Calculated properties

We ran r²SCAN on a zirconium dopant on a tungsten site in V6WGe (Pm-3) (1 of 4 replaced) and found that its energy of substitution is 1.26 eV.

When a sheet of MgMoO4 (C2/c) (2 layers) is calculated with HSE06+D3, the cleavage energy E_cl is 0.32 J m-2.

We ran r²SCAN0 on CaH4O2BrCl (Cm) and found that its calculated bandgap energy is 7.28 eV.

We ran PBEsol+SOC on a molybdenum dopant on a tantalum site in Na2LiTaS4 (P-42m) (1 of 4 replaced) and found that its total spin magnetic moment of the cell is 1 Bohr magnetons, its maximum spin magnetic moment on a single atom is 0.672 Bohr magnetons and its maximum absolute m_orb over all atomic sites is 0.033 Bohr magnetons.

We ran r²SCAN+rVV10 on Cu substituting for Sb in rhombohedral Sb2Te3 (R-3m) (25% Cu) and found that its calculated energy gap between occupied and unoccupied states is 0.000 eV.

We ran SevenNet-0 (machine-learned potential) on Hf3RhCo2Al3 (P-62m) and found that its B_0 is 140 GPa.

We ran PBEsol on a (010)-oriented surface of NiCu5Al4 (Cm) (thickness t = 6.1 Å) and found that its surface energy is 1.60 J m-2.

When a neutral Ga-on-Se antisite in Cr2GaSe4 (Fd-3m) (28-atom cell) is calculated with PBEsol, the D(E) averaged from about 0.4 eV below to about 0.4 eV above E_F is 0.408 states/eV per atom, the spin polarization around the Fermi energy is 16.08 %, the total spin magnetic moment of the cell is 25.86 Bohr magnetons and the maximum spin magnetic moment on a single atom is 3.107 Bohr magnetons.

We ran SevenNet-0 (machine-learned potential) on a neutral vacant magnesium site (site 2 of 2) in Mg2AlBiO6 (R3) (40-atom supercell, referenced to the pure elements) and found that its energy of formation is 7.09 eV.

We ran rSCAN on a carbon dopant on a nitrogen site (site 3 of 3) in Sc3In2AlN6 (P-3m1) (1 of 18 replaced) (remark: doubtful: it includes the strain energy of another functional's geometry) and found that its energy of substitution is 3.88 eV.

When FrAgSnCl4F2 (C2) is calculated with PBEsol, the mean electronic dielectric constant ε_∞ is 2.708 and the n_avg (long-wavelength limit, mean over directions) is 1.646.

We ran r²SCAN-L on an arsenic dopant on a sulfur site (site 5 of 5) in ordered ZrS1.25Se0.25Te0.5 (Pm) (1 of 15 replaced) and found that its D(E) averaged from about 0.4 eV below to about 0.4 eV above E_F is 0.165 states/eV per atom.

When a (101)-oriented surface of Sr5Ca (P4/mmm) (thickness t = 13.2 Å) is calculated with r²SCAN, the surface energy is 0.43 J m-2.

We ran PET-OMAD-S+D3(BJ) (machine-learned potential) on ZrSe2Cl2 (C2/m) and found that its shear modulus (VRH average) is 21.85 GPa, its Young's modulus E in the Hill approximation is 53.77 GPa and its ν_VRH is 0.231.

We ran PET-OMat-S (machine-learned potential) on a tellurium dopant on an iodine site in AuI (Cmme) (1 of 16 replaced) (remark: doubtful: it includes the strain energy of another functional's geometry) and found that its energy of substitution is 0.86 eV.

When a (100)-oriented surface of YFeCrSi2 (I-4m2) (thickness t = 5.8 Å) is calculated with r²SCAN, the D(E) averaged from about 0.2 eV below to about 0.2 eV above E_F is 0.622 states/eV per atom, the spin polarization around the Fermi energy is 6.49 % and the maximum spin magnetic moment on a single atom is 3.285 Bohr magnetons.

When Y4Zn3Sn (R-3m) is calculated with r²SCAN+D3(BJ)-ATM, the D(E) averaged from about 0.4 eV below to about 0.4 eV above E_F is 0.595 states/eV per atom.

We ran SOGGA on a neutral vacant gold site (next to 2 Au, 4 In and 2 Sb) in InAu2Sb (Pm) (32-atom supercell, referenced to the pure elements) (remark: doubtful: it includes the strain energy of another functional's geometry) and found that its energy of formation is 0.76 eV.

When a neutral vacant phosphorus site (next to 2 Al and 2 In) in In2GaAl3P6 (C2) (simulation box of 36 atoms) is calculated with r²SCAN+D3(BJ)-ATM (remark: doubtful: the moment doesn't fit the electron count, so bands are partly filled on this k-mesh), the total spin magnetic moment of the cell is 0.833 Bohr magnetons and the maximum spin magnetic moment on a single atom is 0.094 Bohr magnetons.

We ran r²SCAN on a tantalum dopant on a molybdenum site in ScHfMo4 (F-43m) (1 of 16 replaced) and found that its cell length a is 7.573 Å, its average of the 6 shortest interatomic distances from the doping site is 2.707 Å and its volumetric strain based on volume per atom is 0.682 %.

We ran rMS-RPBEl on Ta2Se (P4/nmm) (remark: doubtful: it includes the strain energy of another functional's geometry) and found that its formation energy from the elements is -0.39 eV/atom.

We ran HSE06 on a (0001)-oriented surface of Ag3ZnIn3 (P6_3/mmc) (thickness t = 11.1 Å) and found that its electron work function is 4.10 eV.

When Cs2VF4 (I4/mmm) is calculated with PBEsol (remark: not the ground state), the net spin moment is 0.43 Bohr magnetons per atom.

When a neutral Ta-on-Nb antisite in Ta2NbN3 (Amm2) (30-atom cell) is calculated with r²SCAN, the D(E) averaged from about 0.4 eV below to about 0.4 eV above E_F is 0.059 states/eV per atom.